Simulation summary

initially bare tetragonal SrTiO3(001), SrO-ended, after adsorbing 14.9 HF per nm², reaction HF(g) → HF(surface, split or whole), 1.21 nm² cell by rev-vdW-DF2//r2SCAN+rVV10 (remark: not checked against measurements; a rebuilt layer, which a real surface needn't reach) => mean reaction energy (from zero up to this coverage) -1.55 eV, mean reaction energy (from 9.9 per nm² up to this coverage) -1.38 eV
VSi2 (P6222, no. 180), P at a vacancy trap on the Si sublattice, P neighboring 5 V and 9 Si, vacancy creation included, reference states: P2(g) for added P, elemental silicon for removed Si by PBEsol on rescaled r2SCAN geometries (remark: not checked against measurements) => solution energy (without zero-point energy) -1.27 eV, solution energy (with zero-point energy from r2SCAN) -1.23 eV
NbP (I41md), free-standing 0.67 nm thick (100) film, 4 atomic layers, with 2.6 F atoms/nm² adsorbed in an ordered layer on the top face, 300 K, current along [001] by PBEsol on rescaled r2SCAN geometries (remark: not checked against measurements) => ballistic conductance per width 2.22 G₀/nm, ballistic conductance per cross-sectional area 0.260 ×10¹⁵ S/m², ratio to the bulk's ballistic conductance per area 9.67, ratio to the bulk's conductivity (at the same constant relaxation time) 7.99, ratio to the clean film's ballistic conductance (along the same crystal direction) 0.944
bare, unpassivated (101) surface of the anatase polymorph of TiO2, surface Ti atom (bonded to 5 O, and to Cl of the adsorbate; 0.7 Å below the adsorbate-free surface's top heavy atom; one of 2 alike) beside intact adsorbed TaCl5, surface coverage 0.86 nm⁻² by r2SCAN ΔSCF on r2SCAN+rVV10 geometries (remark: its lab check passed, but had no case like this; less sure for a transition metal in a compound) => initial-state part of the Ti 2p3/2 shift (relative to the substrate's own line) -0.21 eV
alpha-Al2O3 (R-3c, no. 167), La(Al)-Zr(Al), charge state +2, total spin 1/2, approximate point group C1 by DD-PBE0 on HSE06 geometries => net spin on all the Al atoms -0.02 electrons, net spin on all the La atoms 0.03 electrons, net spin on all the O atoms 0.99 electrons, net spin on all the Zr atoms 0.00 electrons
polar orthorhombic (Pca21) ZrO2 with Nd on 6.25% of the cation sites and compensating vacancies on 1.56% of the O sites, (111) film at 0% biaxial strain, one quasi-random Zr30Nd2O63 cell, uniform polarization reversal with the polar and spacer layers swapping roles by LDA (remark: the same calculation in r2SCAN+rVV10 missed its lab check; real films switch at far lower fields) => intrinsic coercive field from the path's steepest slope (forward) 7.1 MV/cm, intrinsic coercive field from the path's steepest slope (backward) 4.7 MV/cm
amorphous Ga2O3 (a-Ga2O3), O atom (bonded to 3 Ga; 3.08 Å from the defect) at interstitial H (charge -1; as a hydroxyl; nearest metals Ga at 2.3 Å, Ga at 2.3 Å, Ga at 2.4 Å, Ga at 2.5 Å and Ga at 2.9 Å) by LAK on r2SCAN geometries (remark: such values missed their lab check; a learned potential made the glass; metals trap two of the electrons; includes a lasting rearrangement of the glass) => quadrupole coupling C_Q of ¹⁷O 5.32 MHz
GaN (P63mc, no. 186), nickel interstitial at a perfect basal screw dislocation with b = 1/3⟨11-20⟩, Burgers vector 1/3⟨11-20⟩, line along ⟨11-20⟩, core structure: shuffle set, in the middle of a six-membered ring, one defect per 12.7 Å of line by dielectric-dependent r2SCAN hybrid on r2SCAN geometries (remark: the same calculation in r2SCAN missed its lab check in Si) => binding energy to the dislocation (positive if they attract, charge +1) 2.30 eV
Pb2ZrTiO6 (R3m), As on O's site, on the 9b site with 1 Zr + 1 Ti + 1 Pb neighbours at a mean 2.19 Å, with the pure elements as reservoirs by HSE06 (remark: not checked against measurements) => formation energy with Fermi level in mid gap 5.47 eV, most stable charge with Fermi level in mid gap 5 e, formation energy with Fermi level at valence band top (charge +5) -4.33 eV, formation energy with Fermi level at valence band top (charge +3) -0.03 eV, formation energy with Fermi level at valence band top (charge -1) 8.74 eV
trisilylamine adsorbed on Si(100)-(2×1), with one F on each dimer atom, molecular adsorption, coverage 0.85 nm⁻² by r2SCAN+rVV10 (remark: not checked against measurements; at best metastable, as a reacted form is lower in r2SCAN+rVV10) => adsorption energy (negative if bound) -0.52 eV
subsurface interstitial O under the Si-terminated NbSi2(10-12) surface, 1.0 O atoms/nm², most stable site up to 2.15 Å deep by rev-vdW-DF2 => distance from O to the nearest Nb 2.26 Å
(100) slab in vacuum with 8 cation layers cleaved from bulk rock-salt AlN (space group Fm-3m), 2×2 lateral supercell (A = 32 Å²), top and bottom surfaces each carrying 3 H2O by PBEsol on r2SCAN+rVV10 geometries (remark: not checked against measurements; it may have no barrier to the lower form; sensitive to the arrangement of H; only metastable) => magnitude of the difference between its faces' vacuum levels 0.00 eV
S on Si's site with added H near the interface of SiO2 on Si(001), 4.0 Å into the Si from interface 1 by HSE06 (remark: one site in one model) => net spin moment (charge state -1) 0.00 μB
the gas-phase silylation WBr5 + SiHCl3 → W(SiCl3)Br4 + HBr by PW6B95-D3(BJ)//ωB97X-D3(BJ) (remark: not checked against measurements; strong spin-orbit coupling is left out) => reaction enthalpy at 298 K 73.0 kJ/mol
amorphous indium gallium zinc oxide with an atomic ratio of In:Ga:Zn = 1:4:1, O atom (bonded to 3 Ga; 3.91 Å from the defect) at interstitial H (charge +1; as a hydroxyl; nearest metals Zn at 2.4 Å, Ga at 2.5 Å, Ga at 2.5 Å, In at 2.7 Å and In at 2.8 Å) by r²SCAN (remark: such values missed their lab check; a learned potential made the glass; the sign means little, as η is near 1) => quadrupole coupling C_Q of ¹⁷O 2.93 MHz, field-gradient asymmetry η 0.90
α-cristobalite SiO2(101) surface with 4.9 single silanol groups per nm², band of the O-H stretch of hydrogen-bonded OH bonded to Si (the lower in wavenumber of 2 such; one mode per cell) at the reacting site after the step Ge-O-H* + Hf(NMe2)4 → Ge-O-Hf(NMe2)3* + HNMe2 (earlier: GeCl4 binds at O-H and loses Cl as HCl, then H2O replaces the grafted group's Cl with OH, releasing HCl (three times)), simulation cell of 1.6 nm² by PBEsol (remark: not checked against measurements; the product may have lower forms; rough, from few k-points) => infrared intensity (per cell, summed over both in-plane directions) 1400 km/mol